According to r²SCAN, PbGe2Si5 [Pmm2] (at 2 GPa) (remark: doubtful: the k-mesh, or the interpolation on it, may be too coarse) has an optical constant n at 589 nm of 4.699. At the r²SCAN level, Ta4FeP [P4/mcc] (+2.4% biaxial strain in the (001) plane) (remark: doubtful: two programs disagree under PBEsol) shows an optical constant n at 589 nm of 4.531, an extinction coefficient κ (λ = 589 nm) of 3.144 and an extinction coefficient κ (λ = 193 nm) of 2.633.